Computed values

Formula & Symmetry & System & Functional & Remark & Result & experiment \\
\hline
SnSi4C5 & R3m & neutral H interstitial, 30-atom cell & HSEsol & doubtful & cell spin magnetic moment 0.500 μ_B; maximum spin magnetic moment on a single atom 0.028 μ_B & - \\
CoPtNi & P4/nmm & (100) surface, 5.3 Å film & GGA-PBEsol & - & magnetic moment 0.97 μB/atom & - \\
vacancy-ordered double perovskite Cs2SnBr6 & Fm-3m & - & GGA-PBEsol & - & V/N 35.1 Å³ per atom & - \\
dhcp Co & P63/mmc & (0001) surface, 14.1 Å film & EAM (force field) & - & specific surface energy 2.31 J/m² & Co (Fm-3m): mean surface energy = 2.282 J/m² (high temperature, near melting point) \\
AgAuNi4Sn4 & Pm & - & DFT-LDA & - & average DOS within approximately ±0.4 eV of the Fermi level 0.362 states/eV per atom & - \\
YAl2N3 & P-3m1 & (10-10) surface, 13.4 Å film & GGA-PBE & - & ionisation energy 2.19 eV & - \\
Ag3W & Fm-3m & - & revPBE & - & V/N 17.4 Å³ per atom & - \\
ordered Hf0.5Zr0.5Se2 & R-3m & (11-20) surface, 9.9 Å film & r2SCAN meta-GGA & - & mean nearest-neighbour (NN) spacing 2.619 Å; film thickness (nucleus to nucleus) 9.278 Å; shortest interatomic distance 2.609 Å & - \\
B2AlN3 & I-4m2 & (100) surface, 4.1 Å film & PBE0@PBE & - & calculated direct band gap 2.150 eV & - \\
ScAlO3 & R-3 & (11-20) surface, 5.1 Å film & MACE-MPA-0 (machine-learned potential) & - & specific surface energy 1.36 J/m² & - \\
Mg2Pb & Fm-3m & (111) surface, 15.9 Å film & GGA-PBEsol & - & average DOS within approximately ±0.2 eV of the Fermi level 0.084 states/eV per atom & - \\
Fe3Si & Fm-3m & (110) surface, 7.9 Å film & GGA-PBE & - & specific surface energy 2.21 J/m² & - \\